Simulation summary

| Compound | Symmetry | Case | Method | Result |
|---|---|---|---|---|
| NiCu₂Al | R3̄m, rhombohedral | - | DFT (PBE) | D(E) averaged from about 0.2 eV below to about 0.2 eV above EF 0.632 states/eV per atom; mean magnitude of the group velocity on the Fermi surface 4.194 10⁵ m/s; unscreened plasma energy averaged over polarisation directions 5.580 eV; basal-plane Drude plasma energy ħω_p 6.019 eV; ħω_p,c 4.578 eV; orientationally averaged ρλ figure of merit 8.376 10⁻¹⁶ Ω m² |
| Ag2H2PCl | Amm2 | at 12 GPa | SCAN | D(E) averaged from about 0.2 eV below to about 0.2 eV above EF 0.057 states/eV per atom |